Computed values

formula	space group	case	functional	remark	result
Ba2SrCaSe3S	Pm	-	r2SCAN-L	doubtful: it includes the strain energy of another functional's geometry	formation energy per atom -2.26 eV/atom
CuAsSe₂	Pnma	-	r2SCAN+rVV10	-	volume 21.8 Å³/atom
Rh₂ZnSn₄	R3̄m	(101̄1) surface, 7.4 Å film	DFT-PBEsol	-	surface energy γ 0.89 J/m2
NiAuSn₈Sb₁₀	Cmmm	-	r2SCAN+rVV10	doubtful: it includes the strain energy of another functional's geometry	formation energy per atom 0.06 eV/atom